Calculations on InAlO3 (space group Cm) (-3% biaxial strain in the (001) plane) with MACE-MPA-0 (machine-learned potential) yield an energy relative to the unstrained structure of 8.381 meV per atom and an average of the two in-plane principal stresses (tension taken as positive) of -4.461 GPa.
With PW91, we obtain for Mg2CdZnO4 (space group P4mm) (-0.8% uniaxial strain along [110]) an energy relative to the unstrained structure of 0.362 meV per atom and a tension-positive uniaxial stress of -1.296 GPa.
Calculations on an ultrathin sheet of AlGaTe2 (biaxial in-plane strain ε = +1.6%) with MACE-MPA-0 (machine-learned potential) yield an energy relative to the unstrained structure of 4.048 meV per atom and a mean in-plane 2D stress (positive = tensile) of 1.059 N/m.
Calculations on Sr4ScNbO8 (space group C2/m) (+1% uniaxial strain along [010]) with DFT-PBE yield an energy relative to the unstrained structure of 0.885 meV per atom and a tension-positive uniaxial stress of 1.964 GPa.
With DFT-PBE, we obtain for MnP-type NiSi (space group Pnma) (+2.25% shear strain between [100] and [001]) an energy relative to the unstrained structure of 2.551 meV per atom and a shear stress of 2.955 GPa.
With PET-OMAD-S (machine-learned potential), we obtain for CdCa5O6 (space group #8) (ε_[100] = +0.75%, uniaxial) an energy relative to the unstrained structure of 0.338 meV per atom and a tension-positive uniaxial stress of 0.915 GPa.
Calculations on ZrO2 (space group Pca21) (+2% biaxial strain in the (100) plane) with rigid-ion Morse (force field) yield an energy relative to the unstrained structure of 14.87 meV per atom and an average of the two in-plane principal stresses (tension taken as positive) of 10.20 GPa.
Calculations on alpha-trisilicon tetranitride ((10-10) biaxial strain, ε = -0.5%) with GFN1-xTB (tight binding) yield an energy relative to the unstrained structure of 0.596 meV per atom and an average of the two in-plane principal stresses (tension taken as positive) of -1.728 GPa.
With PET-OMat-S (machine-learned potential), we obtain for CoFe6 (space group #12) (+1.6% biaxial (001) strain at constant perpendicular cell length) an energy relative to the unstrained structure of 6.508 meV per atom and an average of the two in-plane principal stresses (tension taken as positive) of 5.629 GPa.
Calculations on Ge9Si (space group #119) ((001) biaxial strain, ε = -2.4%) with PET-OMat-S (machine-learned potential) yield an energy relative to the unstrained structure of 9.986 meV per atom and an average of the two in-plane principal stresses (tension taken as positive) of -2.946 GPa.
With GFN1-xTB (tight binding), we obtain for SnSi3CGe3 (space group #8) ((001) biaxial strain, ε = -1.5%) an energy relative to the unstrained structure of 3.931 meV per atom and an average of the two in-plane principal stresses (tension taken as positive) of -2.047 GPa.
Calculations on In2Ga3Al3N8 (space group Cm) (+1% uniaxial strain along [001]) with SevenNet-0 (machine-learned potential) yield an energy relative to the unstrained structure of 0.884 meV per atom and a tension-positive uniaxial stress of 2.308 GPa.
Calculations on PtSi2C2Sn (space group #44) (+2% strain along [100], no Poisson relaxation) with PET-OMat-S (machine-learned potential) yield an energy relative to the unstrained structure of 5.191 meV per atom and a tension-positive uniaxial stress of 5.601 GPa.
With GFN1-xTB (tight binding), we obtain for NiCoSi4 (space group #12) (ε_[001] = -1.5%, uniaxial) an energy relative to the unstrained structure of 0.785 meV per atom and a tension-positive uniaxial stress of -1.273 GPa.
With RPBE, we obtain for lead(II) zirconate (space group #38) ((100) biaxial strain, ε = -1.5%) an energy relative to the unstrained structure of 4.709 meV per atom and an average of the two in-plane principal stresses (tension taken as positive) of -3.044 GPa.
Calculations on SiSn (space group #8) (ε_[010] = -2%, uniaxial) with GFN1-xTB (tight binding) yield an energy relative to the unstrained structure of 2.553 meV per atom and a tension-positive uniaxial stress of -1.293 GPa.
Calculations on Ti2WHfO8 (space group #6) ((001) biaxial strain, ε = +1%) with SevenNet-0 (machine-learned potential) yield an energy relative to the unstrained structure of 1.513 meV per atom and an average of the two in-plane principal stresses (tension taken as positive) of 2.105 GPa.
Calculations on Ga4TeSe2S (space group #156) (-3.6% biaxial (0001) strain at constant perpendicular cell length) with DFT (LDA) yield an energy relative to the unstrained structure of 27.03 meV per atom and an average of the two in-plane principal stresses (tension taken as positive) of -5.468 GPa.
Calculations on LaB2 (space group #191) ((11-20) biaxial strain, ε = +1.5%) with DFT-PBE (remark: doubtful) yield an energy relative to the unstrained structure of 2.724 meV per atom.
Calculations on 4H-carborundum (+3.6% biaxial (0001) strain at constant perpendicular cell length) with PET-OMAD-S (machine-learned potential) yield an energy relative to the unstrained structure of 45.30 meV per atom and an average of the two in-plane principal stresses (tension taken as positive) of 17.98 GPa.
With DFT-PBEsol, we obtain for ScInN2 (space group C2/m) (+3% biaxial strain in the (001) plane, other dimensions held) (remark: doubtful) an energy relative to the unstrained structure of 27.28 meV per atom.
Calculations on Ga2InN3 (space group #156) (+4.5% [11-20]/[0001] shear strain) with PET-OMat-S (machine-learned potential) yield an energy relative to the unstrained structure of 5.522 meV per atom and a shear stress of 2.982 GPa.
Calculations on SnHfCs4Cl12 (space group #166) ((10-10) biaxial strain, ε = +3%) with DFT (LDA) yield an energy relative to the unstrained structure of 5.488 meV per atom and an average of the two in-plane principal stresses (tension taken as positive) of 0.982 GPa.
With PET-OMat-S (machine-learned potential), we obtain for FeNi (space group #129) ((110) biaxial strain, ε = +1%) an energy relative to the unstrained structure of 0.690 meV per atom and an average of the two in-plane principal stresses (tension taken as positive) of 0.949 GPa.